NiBiO4 in I41md / r2SCAN / E$_f$ -0.9 eV atom⁻¹
Ti$_5$W$_4$ in P-3m1, No. 164 / MS-PBEl (remark: doubtful: it includes the strain energy of another functional's geometry) / E$_f$ 0.1 eV atom⁻¹
BaBi$_2$O$_5$Pd in P4/mbm, No. 127 / PBEsol / E$_f$ -1.4 eV atom⁻¹
Pd$_4$TiV in C2/m, No. 12 / MACE-MPA-0 (machine-learned potential) / E$_f$ -0.4 eV atom⁻¹
Fe4AuGeC2 in P-6m2 / r2SCAN / E$_f$ 0.2 eV atom⁻¹
Al$_3$As$_2$B$_2$P$_3$ in R3m, No. 160 / PBEsol / E$_f$ -0.2 eV atom⁻¹
AuCoIn$_4$Sr$_2$ in Amm2, No. 38 / MACE-MPA-0 (machine-learned potential) / E$_f$ -0.4 eV atom⁻¹
TiMnGaC in P-6m2 / MACE-MPA-0 (machine-learned potential) / E$_f$ -0.5 eV atom⁻¹
B$_3$Mn$_2$ in P6$_3$/mmc, No. 194 / RPA@r2SCAN / E$_f$ -0.2 eV atom⁻¹
WO$_3$ (tungsten trioxide) in R-3c, No. 167 / RPA@r2SCAN / E$_f$ -2.1 eV atom⁻¹; vs experimental value: WO3 (yellow, P21/c): formation enthalpy -840 kJ/mol (298 K)
ordered Mo$_{0.5}$W$_{2.5}$Ta in Pm, No. 6 / PBEsol / E$_f$ -0.1 eV atom⁻¹
Mo$_2$B (dimolybdenum boride) in P-31m, No. 162 / LDA (remark: doubtful: it includes the strain energy of another functional's geometry) / E$_f$ -0.1 eV atom⁻¹; vs experimental value: Mo2B (I4/mcm): formation enthalpy -0.369 eV/atom (298 K)
NiPt$_2$Ti$_3$ in R3m, No. 160 / HSE06 / E$_f$ -0.4 eV atom⁻¹
NbFeAs in P-62m / r2SCAN (remark: not the ground state; doubtful: it relaxed to a cell whose proportions differ from the given one's by over 8%) / E$_f$ -0.4 eV atom⁻¹
ordered Zr$_{2.5}$Ti$_{0.5}$GaC in Amm2, No. 38 / HSE06 / E$_f$ -0.8 eV atom⁻¹
C14 NbCo2 in P63/mmc / PBEsol / E$_f$ -0.2 eV atom⁻¹; vs experimental value: NbCo2 (Fd-3m): formation enthalpy -13.7 kcal/mol (298 K)